Calculated properties

Formula; Space group; Case; Theory; Result
Hf2Co4Ga3(110) slab; C2/m; thickness t = 11.1 Å; GGA-PBEsol; "N(E) within ~0.2 eV of EF 0.626 states/eV per atom; spin polarisation in the vicinity of the Fermi level 3.04 %; max. atomic spin moment ms 0.072 Bohr magnetons"
Hf2Te; -; slab model of the (100) surface, with a thickness of about 8 Å; r²SCAN; N(E) within ~0.2 eV of EF 0.812 states/eV per atom
Ag3Te; I4/mmm; -; r2SCAN+D4+SOC; N(E) within ~0.2 eV of EF 0.144 states/eV per atom
Au4Al(010) slab; Cmmm; thickness t = 9.7 Å; r²SCAN; N(E) within ~0.2 eV of EF 0.306 states/eV per atom
Fe2Ni7; P-31m; -; GGA-PBEsol; "N(E) within ~0.2 eV of EF 0.969 states/eV per atom; spin polarisation in the vicinity of the Fermi level -66.61 %; modulus of rigidity (Hill average) 101.2 GPa; isotropic Young's modulus in the Voigt–Reuss–Hill (VRH) scheme 263.5 GPa; max. atomic spin moment ms 2.615 Bohr magnetons; Poisson's ratio (Voigt–Reuss–Hill average) 0.301"
BaZrPd2Sb2(10-10) slab; P-3m1; thickness t = 11.8 Å; LDA; N(E) within ~0.2 eV of EF 0.520 states/eV per atom
YHfP2; R-3m; -; LDA; "N(E) within ~0.2 eV of EF 0.365 states/eV per atom; average vF 6.631 10⁵ m/s"
TaMo6; I4/mmm; -; r²SCAN; N(E) within ~0.2 eV of EF 0.445 states/eV per atom